Computed values

Within r2SCAN meta-GGA, CoMg14Ca in Pm is found to have an average Bader volume per Ca atom of 15.5 Å³, an average Bader volume per Mg atom of 21.5 Å³ and an average Bader volume per Co atom of 45.9 Å³.
HfTcRhSn in F-43m was studied in r2SCAN meta-GGA, where its calculated band gap Eg equals 0.00 eV.
Within r2SCAN meta-GGA, SnCr2Ag2S6 in C2/m is found to have a formation enthalpy of -0.66 eV atom⁻¹.
K2ZnSbS4H in P-1 was studied in r2SCAN + spin-orbit coupling, where its spin splitting of the valence band equals 0.00 meV, its valence-band spin-splitting coefficient α equals 0.00 eV Å, its spin-orbit-induced spin splitting in the conduction band equals 0.00 meV and its spin-splitting coefficient α for conduction electrons equals 0.00 eV Å.